Q: What does PBEsol ΔSCF on r2SCAN+rVV10 geometries give for an N atom (bonded to 3 C; one of 2 alike) of intact adsorbed 1,3-dimethylimidazol-2-ylidene on HfO2(-111) (monoclinic, hydroxylated, 2.3 terminal OH nm⁻² + 2.3 bridging OH nm⁻²) (coverage 0.76 per nm²) (remark: its lab check passed, but had no case like this)?
A: The N 1s binding energy (referenced to the vacuum level of the adsorbate-free surface, calibrated to one measured line) is 406.37 eV.

Task: estimate the RPBE ΔSCF on r2SCAN+rVV10 geometries result for an N atom (bonded to 2 C and Si, and to Ru of the surface) of intact adsorbed SiH3(NMe2) on Ru(0001) surface with a 1/4 ML p(2×2) oxygen adlayer in hcp hollow sites (coverage 0.99 per nm²) (remark: its lab check passed, but had no case like this; at best metastable, as a reacted form is lower).
Answer: N 1s core-level binding energy relative to E_F (calibrated against one experimental peak) 399.12 eV

Q: What does HSE06 ΔSCF on r2SCAN+rVV10 geometries give for a surface N atom (bonded to 2 H and Si, and to Hf of the adsorbate; donating an H bond to N; level with the adsorbate-free surface's top heavy atom; one of 3 alike) beside the adsorbed product of the step N-H* + HfI4 → N-HfI3* + HI on (0001) surface of β-Si3N4 with NH2 and NH coverages of 6.0 and 6.0 nm⁻² (coverage 0.67 per nm²) (remark: its lab check passed, but had no case like this; the product may have lower forms)?
A: The N 1s binding energy (referenced to the vacuum level of the adsorbate-free surface, calibrated to one measured line) is 402.22 eV and the N 1s binding energy shift relative to the substrate peak is 1.78 eV.

Q: What does r2SCAN ΔSCF on r2SCAN+rVV10 geometries give for an N atom (in C9H24HfN3; bonded to 2 C and Hf, and to Ti of the surface; one of 2 alike) of the adsorbed product of the step Hf(NEtMe)4 → Hf(NEtMe)3* + NEtMe* on clean TiN(100) slab (coverage 0.86 per nm²) (remark: its lab check passed, but had no case like this; the product may have lower forms; the hole is probably overscreened in this small cell)?
A: The N 1s core-level binding energy relative to E_F (calibrated against one experimental peak) is 399.38 eV, the N 1s binding energy shift relative to the substrate peak is 2.16 eV and the final-state term of ΔE_B(N 1s) relative to the substrate peak is 1.15 eV.